At the r²SCAN with HSE06 band edges level, Sr vacancy in Sr4AlNbO8 (P21/c) (site 4e at 0.36 0.72 0.79) (remark: further charges may be stable) shows a (2+/-) thermodynamic transition level above the valence band edge of 0.76 eV, a (2+/-) thermodynamic transition level below the conduction band edge of 3.85 eV, a (-/2-) thermodynamic transition level above the valence band edge of 1.30 eV and a (-/2-) thermodynamic transition level below the conduction band edge of 3.31 eV.
According to r²SCAN with HSE06 band edges, a hydrogen interstitial (H$_\text{i}$) in CdPtGeO$_5$ (#15) has a (+/0) thermodynamic transition level above the valence band edge of 1.68 eV, a (+/0) thermodynamic transition level below the conduction band edge of 0.68 eV, a (0/-) thermodynamic transition level above the valence band edge of 1.69 eV and a (0/-) thermodynamic transition level below the conduction band edge of 0.68 eV.
According to r²SCAN+rVV10 with HSE06 band edges, Ag vacancy in Ag2CdSiTeSe3 (Cm) has a (0/-) thermodynamic transition level above the valence band edge of 0.10 eV and a (0/-) thermodynamic transition level below the conduction band edge of 1.11 eV.
According to HSE06 hybrid DFT, a substitutional arsenic impurity at the silicon site (As$_\text{Si}$) in β-YDS (#12) has a (+/-) thermodynamic transition level above the valence band edge of 3.93 eV, a (+/-) thermodynamic transition level below the conduction band edge of 2.67 eV, a (-/3-) thermodynamic transition level above the valence band edge of 6.02 eV and a (-/3-) thermodynamic transition level below the conduction band edge of 0.58 eV.
According to r²SCAN with HSE06 band edges, a vacant strontium site (Va$_\text{Sr}$) in strontium zinc oxide Sr$_2$ZnO$_3$ (#62) (multiplicity 4, Wyckoff letter c, fractional position 0.22, 0.25, 0.95) has a (2+/+) thermodynamic transition level above the valence band edge of 0.31 eV, a (2+/+) thermodynamic transition level below the conduction band edge of 3.99 eV, a (-/2-) thermodynamic transition level above the valence band edge of 1.23 eV and a (-/2-) thermodynamic transition level below the conduction band edge of 3.07 eV.
At the HSE06 hybrid DFT level, interstitial oxygen (O$_\text{i}$) in PtIn$_6$Ge$_2$O$_9$ (#225) shows a (3+/2+) thermodynamic transition level above the valence band edge of 0.14 eV, a (3+/2+) thermodynamic transition level below the conduction band edge of 2.40 eV, a (2+/+) thermodynamic transition level above the valence band edge of 0.78 eV, a (2+/+) thermodynamic transition level below the conduction band edge of 1.77 eV, a (+/0) thermodynamic transition level above the valence band edge of 0.85 eV and a (+/0) thermodynamic transition level below the conduction band edge of 1.70 eV.
At the r²SCAN with HSE06 band edges level, a substitutional promethium impurity at the silver site (Pm$_\text{Ag}$) in Ag$_2$SiSe$_3$ (#14) (at (0.27, 0.54, 0.76) on a 4e lattice site) (remark: further charges may be stable; 4f levels left out) shows a (2+/0) thermodynamic transition level above the valence band edge of 1.43 eV and a (2+/0) thermodynamic transition level below the conduction band edge of 0.25 eV.
According to PBE0, Cu on Zn's site next to S on O's site in wurtzite ZnO (P63mc) (remark: Cu_Zn–S_O(+4) may not be converged; Cu_Zn–S_O can rearrange into a lower defect) has a (4+/2+) thermodynamic transition level above the valence band edge of 0.59 eV.
At the r²SCAN with HSE06 band edges level, a nickel vacancy (VNi) in Ti2Ni2AlBi (I-42d) shows a (2+/+) thermodynamic transition level above the valence band edge of 0.16 eV, a (2+/+) thermodynamic transition level below the conduction band edge of 0.50 eV, a (+/0) thermodynamic transition level above the valence band edge of 0.33 eV and a (+/0) thermodynamic transition level below the conduction band edge of 0.33 eV.
According to DD-RSH-CAM, a vacant zinc site (Va$_\text{Zn}$) in Cu$_2$ZnSnSeS$_3$ (#1) has a (-/2-) thermodynamic transition level above the valence band edge of 1.00 eV and a (-/2-) thermodynamic transition level below the conduction band edge of 0.54 eV.
According to r²SCAN with HSE06 band edges, a vacant silver site (Va$_\text{Ag}$) in barium lanthanum silver sulfide Ba$_2$LaAg$_5$S$_6$ (#12) (4i site at (0.36, 0, 0.04)) has a (0/-) thermodynamic transition level above the valence band edge of 0.06 eV and a (0/-) thermodynamic transition level below the conduction band edge of 2.19 eV.
At the HSE06 hybrid DFT level, an aluminum antisite on the cadmium site (Al$_\text{Cd}$) in silver cadmium aluminum oxide AgCd$_2$AlO$_4$ (#121) shows a (+/0) thermodynamic transition level above the valence band edge of 1.34 eV and a (+/0) thermodynamic transition level below the conduction band edge of 0.02 eV.
At the HSE06 hybrid DFT level, a substitutional carbon impurity at the oxygen site (C$_\text{O}$) in Rh2O3(II)-type aluminium oxide (Wyckoff position 8d at (0.15, 0.39, 0.4)) shows a (4+/3+) thermodynamic transition level above the valence band edge of 2.48 eV, a (4+/3+) thermodynamic transition level below the conduction band edge of 5.01 eV, a (+/0) thermodynamic transition level above the valence band edge of 3.39 eV, a (+/0) thermodynamic transition level below the conduction band edge of 4.10 eV, a (0/-) thermodynamic transition level above the valence band edge of 3.44 eV and a (0/-) thermodynamic transition level below the conduction band edge of 4.05 eV.
At the PBE0 level, C on O's site next to Sn on Ga's site in β-Ga2O3 (C2/m) shows a (+/-) thermodynamic transition level above the valence band edge of 3.56 eV.
At the r²SCAN with HSE06 band edges level, a substitutional gallium impurity at the silicon site (Ga$_\text{Si}$) in titanium iron ruthenium silicide TiFeRuSi (#216) shows a (0/-) thermodynamic transition level above the valence band edge of 0.00 eV and a (0/-) thermodynamic transition level below the conduction band edge of 1.37 eV.
At the r²SCAN+rVV10 with HSE06 band edges level, O on Bi's site in Sr2MgBiSb (Cmc21) shows a (+/0) thermodynamic transition level above the valence band edge of 0.80 eV, a (+/0) thermodynamic transition level below the conduction band edge of 0.38 eV, a (0/-) thermodynamic transition level above the valence band edge of 1.16 eV and a (0/-) thermodynamic transition level below the conduction band edge of 0.02 eV.